formula	case	theory	remark	result
BH$_2$Cl* → BH$_2$* + Cl* on Mo(110)	-	r2SCAN+rVV10//rev-vdW-DF2	not checked against measurements	surface reaction energy ΔE, each adsorbate in its own cell -1.05 eV
ring-to-chain isomerization of adsorbed C6 on Si-terminated Mo$_3$Si(110)	chain-C6: a chain of bare carbon atoms, ring-C6: a ring of bare carbon atoms	optB88-vdW//rev-vdW-DF2	not checked against measurements	surface reaction energy ΔE, each adsorbate in its own cell -0.88 eV
HfO$_2$ glass	reaction Hf-O + H2O → Hf-OH + H-O of one molecule with one Hf-O bond, lowest found in a search over such bonds	r2SCAN+rVV10	this method missed its lab check on reaction energies; a learned potential made the glass; the search is unsure in glasses with a metal; the attacked bond doesn't fully break	ΔE$_{rxn}$ (vs. free molecule + empty glass, negative = favourable) -1.42 eV
silanol-terminated SiO$_2$(101) in the α-cristobalite structure, α$_{OH}$ = 4.9 OH/nm² (single silanols only)	reaction O-H* + O-BCl2* → (O)2BCl* + HCl (later ligand exchange; following O-H* + BCl3 → O-BCl2* + HCl; the grafted B is bonded to one O of the surface), 1.63 nm² cell	ωB97M-V//r2SCAN+rVV10	not checked against measurements	E$_{rxn}$ to fully separated products 0.46 eV; surface reaction energy excluding product desorption 0.11 eV; desorption energy of the gaseous product 0.35 eV
CNH* dissociation to CN* and H* on C54-phase TiSi$_2$(131) with mixed Si/Ti termination (indexed with a < b < c)	-	RPBE//rev-vdW-DF2	not checked against measurements	surface reaction energy ΔE, each adsorbate in its own cell 0.09 eV
reaction Ru(CH2CHCHCH2)(PhEt)* → Ru(CH2CHCHCH2)* + PhEt* on Ru(10-11)	PhEt: ethylbenzene	rev-vdW-DF2	this method puts whole depositions too far uphill	surface reaction energy ΔE, each adsorbate in its own cell -0.35 eV
conversion of surface-bound WBr₅ and AlH₃ into surface-bound AlH₃Br and WBr₄ on W(110)	-	rev-vdW-DF2	this method puts whole depositions too far uphill	surface reaction energy ΔE, each adsorbate in its own cell -0.88 eV
amorphous GeS2	reaction Ge-S + H2O → Ge-OH + H-S of one molecule with one Ge-S bond, at one 2.14 Å bond picked for a low transition state and for a low product, with the attacked Ge bonded to 3 S, and the leaving S to 2 Ge at an angle of 100° to the bond	rev-vdW-DF2 on r2SCAN+rVV10 geometries	the same calculation in r2SCAN+rVV10 missed its lab check on reaction energies; a learned potential made the glass; the attacked bond doesn't fully break	ΔE$_{rxn}$ (vs. free molecule + empty glass, negative = favourable) -0.66 eV
the reaction AlCl3F* → AlCl2F* + Cl* on Al-terminated Al3Ta(110)	-	rev-vdW-DF2	this method puts whole depositions too far uphill	surface reaction energy ΔE, each adsorbate in its own cell -0.10 eV
H-covered Si(001)-2×1, with its top layer of Ge	reaction H* + H* → H2(g) (recombinative desorption) with one atom from each of two neighbouring top atoms that aren't dimerised (GeH-H and GeH-H), 2.36 nm² cell	RPBE//r2SCAN+rVV10	not checked against measurements	E$_{rxn}$ to fully separated products -0.36 eV; surface reaction energy excluding product desorption -0.34 eV; desorption energy of the gaseous product -0.02 eV
the reaction Rh(cyclo[C(CHCH3)CHCHCHCH])* → Rh* + cyclo[C(CHCH3)CHCHCHCH]* on Rh(111)	-	RPBE//rev-vdW-DF2	this method puts whole depositions too far uphill	surface reaction energy ΔE, each adsorbate in its own cell 0.03 eV
hydroxylated α-Al2O3(0001), with 15.3 bridging OH per nm²	reaction O-H* + Hf(NEt2)4 → O-Hf(NEt2)3* + HNEt2 (first ligand exchange), 1.37 nm² cell	rev-vdW-DF2//r2SCAN+rVV10	not checked against measurements; other bonds change too	reaction energy ΔE, separated reactants → separated products -1.37 eV